{"compound": "bare W(110)", "system": "surface W atom (bonded to 10 W, and to 2 O and Ru of the adsorbate; 0.1 Å above the adsorbate-free surface's top heavy atom) beside reacted RuO4 (split into Ru (on W) and 4 × O (on W)), coverage 0.88 per nm²", "method": "r2SCAN+rVV10", "remark": "other products may be lower", "shortest bond length W-W [Å]": 2.72, "longest bond length W-W [Å]": 3.23, "shortest bond length W-O (to the adsorbate) [Å]": 2.06, "longest bond length W-O (to the adsorbate) [Å]": 2.09, "bond length W-Ru (to the adsorbate) [Å]": 2.85}
{"compound": "thermal ALD of TiAl on Al-terminated γ-TiAl(110) from Ti(C6H6)2, then AlH3(N(CH3)3)", "system": "doses: 10 Pa for 2 s then 100 Pa for 10 s, with 5 s purges", "method": "a mean-field microkinetic model on RPBE//rev-vdW-DF2 (worse than guessing on published processes)", "remark": "this model missed its lab check; the model has no sink for the precursor's carbon, so any that stays limits growth; some by-products' volatility is assumed; saturation is unsure, as dense layers rebuild the surface; no growth of TiAl; that may be false, as this functional puts deposition too far uphill; not yet steady", "net Al growth per cycle (200 °C) [atoms/nm²]": 0.12, "net Ti growth per cycle (200 °C) [atoms/nm²]": 0.00}